DFT results

Task: estimate the PBEsol result for CrFeB2 (Amm2).
Answer: formation enthalpy -0.49 eV/atom